Within EAM (force field), Co$_5$Cu$_2$(100) (Immm) (6.2 Å film) is found to have a surface energy of 2.12 J/m².
Within EAM (force field), the (110) surface of W8Mo (I4/mmm) (6.7 Å film) is found to have a surface energy of 2.60 J/m².
Within PBEsol, RbHoS$_2$(11$\bar{2}$0) (R$\bar{3}$m) (6.0 Å film) (remark: not the ground state) is found to have a surface energy of 0.68 J/m².
Within PBEsol, TaMoN$_2$(11$\bar{2}$0) (P$\bar{6}$m2) (4.3 Å film) is found to have a surface energy of 2.88 J/m².
The (100) surface of Sr2Ag2NiO2Se2 (I4/mmm) (4.0 Å film) was studied in HSE06 (remark: doubtful: it includes the strain energy of another functional's geometry), where its surface energy equals 0.82 J/m².
Co$_2$NiCu$_3$(11$\bar{2}$0) (P3m1) (7.4 Å film) was studied in EAM (force field), where its surface energy equals 1.92 J/m².
Within LDA+U, BaMnPtO$_6$(11$\bar{2}$0) (P312) (7.7 Å film) (remark: doubtful: it includes the strain energy of another functional's geometry) is found to have a surface energy of 1.26 J/m².
Within r2SCAN, orthorhombic cesium permanganate(001) (Pnma) (11.9 Å film) is found to have a surface energy of 0.12 J/m².
FeBi$_2$F$_8$(010) (C2/m) (3.7 Å film) was studied in r2SCAN, where its surface energy equals 0.38 J/m².
Within PET-OMat-S (machine-learned potential), the (101) surface of IrIn2 (I4/mcm) (6.4 Å film) is found to have a surface energy of 0.70 J/m².
Within r2SCAN, Ti$_2$Pt$_3$(001) (Cmcm) (6.9 Å film) is found to have a surface energy of 1.64 J/m².
Within PET-OMat-S (machine-learned potential), HfPd$_5$Cu$_2$(100) (I4/mmm) (10.0 Å film) is found to have a surface energy of 1.66 J/m².